Computed values

With r2SCAN+rVV10, we obtain for one HF molecule in low-density SiO2 glass (at one cell's bottleneck, in a ring of 13 Si and 13 O atoms, centred 2.92 Å from the nearest atom of the undisturbed glass, closest contact H to O 2.60 Å, at the transition state) (remark: the glass is a bond-switching model; a lower path may be missing) a Bader charge of the molecule of -0.01 e, a bond length in the molecule of 0.932 Å, a largest displacement of an atom of the glass of 0.06 Å and a strain energy of the glass of 0.01 eV.